Calculated properties

1. CaSeO₂ (space group P1, #1), element: Se: r2SCAN mean Se 3d5/2 core-level shift due to screening 1.25 eV